Crystal, Space group, Case, Functional, Theoretical width of the largest electronic gap close to E_F [eV], Theoretical gap between the highest occupied and lowest unoccupied levels [eV]
SrCaZnPAs, #36, "Zn_P (q = 0), 30-atom cell", r2SCAN+D3(BJ)-ATM, 0.401, 0.000
Ga2Al2AsSb3, #6, "Sb_As (q = 0) (next to 1 Al and 3 Ga), 32-atom cell", DD-r2SCANH, 1.271, 1.271